First-principles data

Hf2ZrS4Se2 (C2/m) was studied in PBE+D3(BJ) (remark: doubtful), where its mean electron mass equals 0.52 electron masses.